DFT results

Within r²SCAN+rVV10//rev-vdW-DF2, the transfer of one hydrogen atom from a ligand of adsorbed Rh(acac)3 onto the Rh(211) surface to leave adsorbed Rh(CH3C(O)CHC(CH2)O)(acac)2 (acac: acetylacetonate) (remark: the same calculation in rev-vdW-DF2 missed its lab check; the slab's lower magnetic state isn't used) is found to have a forward activation barrier from the adsorbed reactant of 0.23 eV and a TS energy vs. gas-phase reactant of -3.26 eV. *SiH2N(C(CH3)(NCH3))(CH3) → *SiHN(C(CH3)(NCH3))(CH3) + *H on NiSi(111) (Ni/Si-term.) was studied in rev-vdW-DF2 (remark: this method missed its lab check; the barrier may be too low, as DFT didn't follow the whole path), where its forward activation barrier from the adsorbed reactant equals 0.78 eV. the elementary step CH3* + * → CH2* + H* on Mo(111) was studied in RPBE//rev-vdW-DF2, where its forward activation barrier from the adsorbed reactant equals 0.77 eV. the reaction Ru(acac)2(CO)2* → Ru(acac)2(CO)* + CO* on Ru(0001) precovered with 1.9 acac per nm² (1.59 nm² cell, acac: acetylacetonate) was studied in optB88-vdW//rev-vdW-DF2 (remark: the same calculation in rev-vdW-DF2 missed its lab check on clean surfaces' barriers; the saddle has no imaginary mode on a rigid slab), where its forward activation barrier from the adsorbed reactant equals 0.52 eV. the reaction Ru(acac)2(CO)2* → Ru(acac)2(CO)* + CO* on Al-terminated RuAl(100) precovered with 1.9 acac per nm² (1.61 nm² cell, acac: acetylacetonate) was studied in optB88-vdW//rev-vdW-DF2 (remark: the same calculation in rev-vdW-DF2 missed its lab check on clean surfaces' barriers; the barrier may be too high, as the path starts above the reactants' lowest state; the saddle has no imaginary mode on a rigid slab), where its forward activation barrier from the adsorbed reactant equals 1.43 eV. the surface reaction Al(C2H5)3(a) → Al(C2H5)2(a) + C2H5(a) on Al-terminated θ-CuAl2(001) prefunctionalized with 2.2 acac groups/nm² (1.83 nm² cell, acac: acetylacetonate) was studied in r²SCAN+rVV10//rev-vdW-DF2 (remark: the same calculation in rev-vdW-DF2 missed its lab check on clean surfaces' barriers; the surface itself rearranges; the layer rearranges into a higher form than its reference, and a lower one may exist; the layer has a lower arrangement that the search missed; only an estimate, as no saddle converged), where its forward activation barrier from the adsorbed reactant equals 0.43 eV. the elementary step AlH2I* + * → AlH2* + I* on Cu(111) was studied in RPBE//rev-vdW-DF2, where its forward activation barrier from the adsorbed reactant equals 0.09 eV and its TS energy vs. gas-phase reactant equals -0.94 eV. the reaction Ir(EtCp)* → Ir* + (EtCp)* on Ir(211) was studied in rev-vdW-DF2 (remark: this method missed its lab check; the saddle has no imaginary mode on a rigid slab; the barrier may be too low, as DFT didn't follow the whole path; a much lower path may exist), where its forward activation barrier from the adsorbed reactant equals 1.46 eV. Within rev-vdW-DF2, the reaction AlFI2* → AlFI* + I* on Al/Ir-terminated IrAl(110) (remark: this method missed its lab check) is found to have a forward activation barrier from the adsorbed reactant of 0.03 eV and a TS energy vs. gas-phase reactant of -3.15 eV. the reaction SiI* → I* + Si* on Ru/Si-terminated CsCl-type RuSi(110) was studied in rev-vdW-DF2 (remark: this method missed its lab check), where its forward activation barrier from the adsorbed reactant equals 0.30 eV. the reaction Mo(OH)Cl4* → MoOCl4* + H* on Mo/N-terminated β-Mo2N(001) was studied in rev-vdW-DF2 (remark: this method missed its lab check), where its forward activation barrier from the adsorbed reactant equals 1.11 eV. Within RPBE//rev-vdW-DF2, the surface reaction CHNH2* → NH2* + CH* on the N termination of ε-phase TaN(10-11) is found to have a forward activation barrier from the adsorbed reactant of 0.39 eV.